Simulation summary

r2SCAN+rVV10 gives the band of the bend of CH bonded to two C and Hf (the 6th highest in wavenumber of 6 such; 6 modes per cell) at the reacting site after the step O-H* + HfCp2Me2 → O-Hf(C5H5)2Me* + CH4 on α-cristobalite SiO$_2$(101) with a single-silanol density of 4.9 nm⁻² (simulation cell of 1.6 nm²) (remark: such values missed their lab check in r2SCAN+rVV10; the product may have lower forms) a harmonic wavenumber (intensity-weighted mean) of 823 cm-1 and a harmonic wavenumber with D in place of H of 634 cm-1.